Simulation summary

gas-phase reaction CuCp(SMe2) → CuCp + Me2S by PBE0-D3(BJ) => initial-state Cu-S bond length for the ligand that is lost 2.123 Å, total Wiberg-Mayer bond index to the leaving ligand 0.48, relaxed bond force constant k_relaxed for the bond that dissociates 156 N/m, net Bader charge on the leaving group in the reactant 0.12 e, D_e to unrelaxed fragments 174 kJ/mol